First-principles data

Within DFT-HSE06, a neutral vacant Co site in trigonal Al₆Ni₃CoRu₂ [P3m1, trigonal] (supercell size: 48 atoms) is found to have an electronic DOS in a window of about ±0.4 eV centered on the Fermi energy of 0.340 states/eV per atom. A neutral vacant Sn site (site 1 of 2) in rhombohedral Sn₂Si₆C₇Ge [R3m, rhombohedral] (supercell size: 48 atoms) was studied in DFT-r2SCAN, where its electronic DOS in a window of about ±0.4 eV centered on the Fermi energy equals 0.141 states/eV per atom.